* Zr(OH)F3 + H2O → Zr(OH)2F2 + HF (gas-phase protonolysis): ωB97X-D3(BJ) distance between the newly bonded Zr and O atoms in the first product 1.91 angstrom, BO_Mayer(Zr–O) of the new bond in product 1 0.93, Hirshfeld charge q(Zr) in the first product 0.96 e, length of the new hydrogen–fluorine bond in the second reaction product 0.93 angstrom, Mayer bond order of the new H-F bond in the second product 0.97